Calculated properties

- HfSiO4 in I41/amd, Ti on Hf's site, charge -1, spin 1/2, about D2d symmetry, nucleus: Ti with 8 O at 2.12 to 2.27 Å, part of the defect and with the most spin: PBEsol on HSE06 geometries (remark: transition-metal guests' couplings missed their lab check; the orbital term is left out, and may be large) ⁴⁷Ti anisotropic hyperfine coupling b (A∥ = a + 2b) 17.3 MHz
- polar orthorhombic hafnium oxide in #29, Ti at the Hf position neighboring C at the O position, charge -1, spin 1/2, on the O site with 3 Hf at a mean 2.10 Å, about C1 symmetry, nucleus: Ti with 1 C at 1.89 Å and 6 O at 2.07 to 2.38 Å, part of the defect, 1.89 Å from the atom with the most spin: r²SCAN on HSE06 geometries (remark: transition-metal guests' couplings missed their lab check; this charge is never the stable one; the electron may be partly the host's own; the orbital term is left out, and may be large; in a test radical the isotropic part was over 25% off the all-electron value) ⁴⁷Ti anisotropic hyperfine coupling b (A∥ = a + 2b) 2.26 MHz
- α-quartz GeO2 in P3121, Ti on Ge's site, charge +1, spin 1/2, about C1 symmetry, nucleus: Ti with 4 O at 1.76 to 1.99 Å, part of the defect, 1.99 Å from the atom with the most spin: DD-PBE0 on HSE06 geometries (remark: transition-metal guests' couplings missed their lab check; a lower, rearranged state exists; the orbital term is left out, and may be large) ⁴⁷Ti anisotropic hyperfine coupling b (A∥ = a + 2b) -0.14 MHz
- rutile titanium dioxide in #136, W at the Ti position, charge 0, spin 1, about Cs symmetry, nucleus: Ti with 6 O at 1.93 to 2.00 Å, 3.56 Å from the atom with the most spin: HSE06 (remark: hardly checked against measurements for such a metal; the orbital term is left out, and may be large) ⁴⁷Ti anisotropic hyperfine coupling b (A∥ = a + 2b) -0.17 MHz
- aluminum nitride (AlN), Zr at the Al position neighboring Ti at the Al position, charge 0, spin 1, about Cs symmetry, nucleus: Ti with 4 N at 1.99 to 2.10 Å, part of the defect and with the most spin: r²SCAN on HSE06 geometries (remark: transition-metal guests' couplings missed their lab check; the ground state is unsure; the orbital term is left out, and may be large; in a test radical the isotropic part was over 25% off the all-electron value) ⁴⁷Ti anisotropic hyperfine coupling b (A∥ = a + 2b) -3.81 MHz